Calculations on KYZr2O6 (space group P4/mmm) (on the lattice of KLaZr2O6) with HSE06@PBE yield a computed band gap of 4.59 eV.

With GGA-PBE, we obtain for orthorhombic BaSrRu₂O₆ (space group Imm2) (-2.4% biaxial strain in the (001) plane, other dimensions held) (remark: doubtful) an energy relative to the unstrained cell of 19.19 meV/atom.

Calculations on γ-CuBr (space group F-43m) (+2% biaxial strain in the (111) plane) with GGA-PBE yield a lowest optical phonon at the zone centre (negative if imaginary) of 110.3 cm⁻¹.

With LDA, we obtain for rhombohedral PtSiCSn (space group R3m) (at 16 GPa) a volume of 13.6 Å³ per atom.

With GGA-PBEsol, we obtain for a sheet of BiSb3Te6 (+1.5% biaxial strain in its plane) a mean distance to the nearest neighbour of 3.015 Å, a height between the outermost atoms of 7.286 Å, a shortest distance from Sb to its first shell of neighbours of 2.946 Å and a longest distance from Sb to its first shell of neighbours of 3.194 Å.

With PET-OMat-S (machine-learned potential), we obtain for GeHf5N8 (space group I-4) (remark: doubtful: the cell is unstable against strain in DFT) a bulk modulus of 106 GPa.

Calculations on rhombohedral Li₂Mn₃RhO₈ (space group R3̄m) with PBE+U yield a lattice constant a of 5.947 Å and a lattice constant c of 14.57 Å.

Calculations on monoclinic NiGa₂S₂Se₂ (space group C2) with GGA-PBE yield a computed band gap of 0.00 eV.